DFT-PBE run on half-Heusler RuSbV finished: atomic volume = 18 Å3/atom